{"compound": "hexagonal La2O3", "space_group": "P-3m1, #164", "system": "Hf_La–O_i complex, charge 0, spin 1/2, about Cs symmetry, nucleus: La with 7 O at 2.37 to 2.71 Å, 2.56 Å from the atom with the most spin, mean of 2 alike", "method": "hybrid DFT (HSE06)", "remark": "this charge is never the stable one; the isotropic part lacks core polarization", "A_iso(¹³⁹La) [MHz]": -11.2, "b(¹³⁹La) (A∥ = a_iso + 2b) [MHz]": 1.18}